Q: What does r2SCAN with HSE06 band edges give for N on O's site in Y2SiO5 [P21/c] (site 4e at 0.29 0.07 0.34)?
A: The PL FWHM (300 K, electron capture, initial charge 0) is 0.76 eV.

Q: What does r2SCAN with HSE06 band edges give for cobalt on the tantalum site in Bi7O18Ta3 [P1, triclinic] (crystallographic site 1a located at 0.19, 0.84, 0.19) (remark: further charges may be stable)?
A: The PL FWHM (300 K, electron capture, initial charge -1) is 0.49 eV.

Q: What does r2SCAN with HSE06 band edges give for zirconium on the scandium site in 3R-copper scandium oxide (remark: further charges may be stable)?
A: The full width at half maximum of the emission band at room temperature for hole capture at charge -1 is 0.48 eV.

Task: estimate the r2SCAN+rVV10 with HSE06 band edges result for Mg on Li's site in Li3TlTiS4 [P-43m].
Answer: full width at half maximum of the emission band at room temperature for hole capture at charge 0 0.31 eV

Task: estimate the r2SCAN with HSE06 band edges result for Zr on Y's site in M'-YTaO4 [P2/c].
Answer: full width at half maximum of the emission band at room temperature for hole capture at charge 0 0.63 eV

Task: estimate the r2SCAN+rVV10 with HSE06 band edges result for chromium on the zinc site in ordered RbZnAs0.5P0.5 [P-6m2, hexagonal] (1c position, (x, y, z) = (1/3, 2/3, 0)) (remark: further charges may be stable).
Answer: full width at half maximum of the emission band at room temperature for hole capture at charge -1 0.24 eV

Q: What does r2SCAN with HSE06 band edges give for Mg on Ga's site in Ga7AlO12 [P-1] (site 2i at 0.28 0.04 0.04) (remark: further charges may be stable)?
A: The PL FWHM (300 K, electron capture, initial charge 0) is 0.68 eV.

Q: What does r2SCAN with HSE06 band edges give for lithium on the strontium site in ordered Sr0.8Ca0.2O [I4/m, tetragonal] (remark: further charges may be stable)?
A: The PL FWHM (300 K, electron capture, initial charge 0) is 0.57 eV.